{"compound": "cubic cesium sodium cerium iodide (Cs2NaCeI6)", "space_group": "Fm-3m", "method": "r2SCAN+U", "volume per atom [Å³/atom]": 48.5}